Simulation summary

According to r2SCAN, rhombohedral TiWCN (R3m) has a theoretical band gap of 0.00 eV.
According to r2SCAN, rhombohedral NiB₄ (R3̄m) (under biaxial strain of +0.8% in the (0001) plane) has a unit-cell edge length a of 2.926 Å, a unit-cell edge length c of 14.88 Å, a calculated density of 4.602 g/cm^3, an average nearest-neighbor distance of 1.753 Å, a shortest center-to-vertex distance in the Ni coordination polyhedron of 2.052 Å and a maximum first-shell Ni–neighbour separation r_max of 2.089 Å.